- zinc-blende GaAs (F-43m), complex formed by a H interstitial and a Ga monovacancy, ground-state configuration in each charge state: hybrid DFT (HSE06) (remark: the spin is unsure) ΔE^f (q = 0, hydrostatic, ΔV/V0 = -1.5%) -42 meV, ΔE^f (q = 0, hydrostatic, ΔV/V0 = +1.5%) 25 meV, formation energy shift for q = 0 under -2% in-plane biaxial strain on (001), energetically preferred orientation -127 meV, formation energy shift for q = 0 under +2% in-plane biaxial strain on (001), energetically preferred orientation -21 meV, change in defect formation energy at -1% strain under uniaxial stress along [110] for charge state 0, most favorable orientation -39 meV, change in defect formation energy at +1% strain under uniaxial stress along [110] for charge state 0, most favorable orientation -11 meV
- ordered Hf0.5Zr0.5O2 (Pc), substitutional Co impurity at the Hf site, polar orthorhombic phase, Hf and Zr in alternate (001) planes, charge +1, spin 1, about C1 symmetry, nucleus: Hf with 7 O at 2.01 to 2.55 Å, 4.09 Å from the atom with the most spin: DD-PBE0 on HSE06 geometries (remark: a lower, rearranged state exists; the ground state is unsure) net spin within the atom's Voronoi cell -0.006 electrons
- the aqueous equilibrium [Ba(C2H3O2)(H2O)8]⁺ ⇌ [Ba(C2H3O2)(OH)(H2O)4] + 3 H2O + H⁺, ligand, in any protonation state: acetate: r2SCAN-D4/SMD//B3LYP-D4 with no outer waters and a literature proton hydration energy (remark: the same calculation in ωB97M-V/SMD missed its lab check; the method's mean absolute error on like measurements is 4.0 log units) pK_a at 25 °C 17.3
- hydroxylated m-HfO2(001) with 7.6 bridging OH/nm², band of the Hf-O stretch of O bonded to three Hf (mixed with the antisymmetric Hf-O stretch of OH bonded to two Hf; antisymmetric Hf-O stretch of O bonded to three Hf; the higher in wavenumber of 2 such; one mode per cell) at the reacting site after the step O-H* + O-HfCl3* → (O)2HfCl2* + HCl (earlier: HfCl4 binds at O-H and loses Cl as HCl; one surface proton had also moved), 1.1 nm² surface cell: r2SCAN+rVV10 (remark: such values missed their lab check in r2SCAN+rVV10; the product may have lower forms; less sure, as it couples to atoms that were held) vibrational frequency in the harmonic approximation 450 1/cm
- amorphous In-Ga oxide (In:Ga = 2:1), In atom (bonded to 5 O; 3.38 Å from the defect) at interstitial H (charge +1; as a hydroxyl; nearest metals Ga at 2.5 Å, In at 2.7 Å, In at 2.8 Å, Ga at 3.1 Å and In at 3.1 Å): DFT (r2SCAN) (remark: not checked against measurements; a learned potential made the glass; includes a lasting rearrangement of the glass; without the cell's charged background, about 0.2 eV higher per unit of positive charge; with the core hole its sign may differ) initial-state chemical shift of the In 1s binding energy from its mean in the defect-free film -0.01 eV, ΔEB(In 1s, initial state) with respect to the same site in the defect-free cell 0.05 eV
- single Al adatom on 1.5% biaxially tensile-strained Ru(0001): r2SCAN+rVV10 (remark: this method missed its lab check on metal adatoms) adatom adsorption energy, E_ads = E(slab+atom) − E(slab) − E(atom) -4.649 eV
- a-GaZnO (Ga:Zn = 2:1), O atom (bonded to 2 Ga; 3.20 Å from the defect) at an O vacancy holding one H (charge +1; as H on metal; the missing O was bonded to 3 Ga; nearest metals Ga at 1.8 Å, Ga at 1.9 Å, Ga at 2.9 Å, Ga at 3.5 Å and Zn at 3.5 Å): DFT (r2SCAN) (remark: such values missed their lab check; a learned potential made the glass) nuclear quadrupole coupling constant C_Q of ¹⁷O 4.98 MHz, quadrupolar asymmetry 0.67
- 4H-SiC (P63mc), Al on Si's site next to a vacancy of C, on the hexagonal site of C and the quasi-cubic site of Si, net spin 1 μB at charge 0 and 0 μB at charge -1: r2SCAN + one-dimensional multiphonon theory with HSE06 coupling (remark: the spin is unsure; such values missed their lab check badly, and real capture can be far faster) electron capture cross section by direct multiphonon emission at room temperature for the defect in charge state 0 4.2e-14 cm²
- periodic bulk crystal of CaF2 (Fm-3m), etch reaction CaF2(s) + C2H6(g) → CaF(C2H5)(g) + HF(g): ωB97M-V//r2SCAN+rVV10 (remark: only r2SCAN+rVV10 has a lab check's verdict) overall reaction energy per removed atom 7.46 eV
- non-crystalline Ta2O5 carrying 4.7 OH per nm² of surface, Hf atom (in C4H12HfN2; bonded to 2 N, and to 3 O of the surface) of the adsorbed product of the step O-H* + O-Hf(NMe2)3* → (O)2Hf(NMe2)2* + HNMe2 (earlier: Hf(NMe2)4 binds at O-H and loses NMe2 as HNMe2), adsorbed at an areal density of 0.79/nm²: r2SCAN+rVV10 (remark: one small patch, and a learned potential made the glass; the surface is metastable, as it has a lower form; the product may have lower forms) length of the Hf–N bond 2.02 Å, minimum Hf–O bond distance to the substrate 1.99 Å, longest Hf–O bond length to the surface 2.18 Å, height h above the top non-H atom of the adsorbate-free slab 0.1 Å
- a-InGaO (In:Ga = 1:1), O atom (bonded to 2 In and 1 Ga at 1.84 to 2.18 Å), quenched sample no. 5, free of defects: HSE06 on r2SCAN geometries (remark: such values missed their lab check; a learned potential made the glass) nuclear quadrupole coupling constant C_Q of ¹⁷O 6.74 MHz
- TiSi2 (Fddd), randomly placed Ru atoms on Ti sites, defect-to-lattice-site ratio 11.9:100, corresponding to 36% of the titanium positions: r2SCAN on PBEsol geometries electronic density of states at the Fermi energy, N(EF) 0.31 states/(eV atom)
- amorphous mixed oxide of indium, gallium and zinc in the atomic proportions 2:3:1, O atom (bonded to 1 In and 2 Ga; 3.22 Å from the defect) at an O vacancy (charge +2; the missing O was bonded to 2 In and 2 Zn; nearest metals In at 1.8 Å, Zn at 2.0 Å, Zn at 2.3 Å, In at 3.0 Å and Ga at 3.3 Å): DFT (r2SCAN) (remark: not checked against measurements; a learned potential made the glass; without the cell's charged background, about 0.2 eV higher per unit of positive charge; with the core hole its sign may differ) initial-state chemical shift of the O 1s binding energy from its mean in the defect-free film 0.21 eV, ΔEB(O 1s, initial state) with respect to the same site in the defect-free cell -0.06 eV
- elementary step *SiI3 → *SiI2 + *I on tetragonal-phase MoSi2(110) with mixed Mo/Si termination: harmonic transition-state theory on RPBE//rev-vdW-DF2 lg(k_fwd/s⁻¹) at 200 °C 7.7, lg(k_fwd/s⁻¹) at 300 °C 8.6, lg(k_fwd/s⁻¹) at 400 °C 9.3, log10 kb (s⁻¹ per site, unit coverages) at 300 °C 7.6
- CuAu-ordered Ga0.5Al0.5As, substitutional P impurity at the Al site, alloy with an ordered atomic arrangement: DD-RSH-CAM spectral width of the emission at room temperature (e⁻ capture, initial q = +2) 0.25 eV
- hydroxylated (0001) surface of α-Al2O3 with a bridging OH density of 15.3 nm⁻², C atom (in a molecule with no bond to the surface; bonded to 2 N) of intact adsorbed 1,3-dimethylimidazol-2-ylidene, adsorbed at an areal density of 0.73/nm²: HSE06 ΔSCF on r2SCAN+rVV10 geometries EB(C 1s) (adsorbate-free surface E_vac = 0, calibrated to one experimental line) 289.98 eV